Nb2AlN (space group No. 194), -2.4% biaxial strain in the (10-10) plane by r2SCAN => volume 13.6 Å^3/atom
Ba2UCrO6 (space group No. 123), P4/mmm order with 33% unlike pairs by HSE06 => net magnetization 0.40 Bohr magnetons per atom